1. InGaSe₂ (indium gallium selenide) (space group #187), (101̄7)-oriented surface: r2SCAN+rVV10 (remark: may be polar) surface energy 0.6 J/m2
2. RbTaN₂ (rubidium tantalum nitride) (space group #122), (112)-oriented surface: r2SCAN (remark: may be polar) surface energy 1.7 J/m2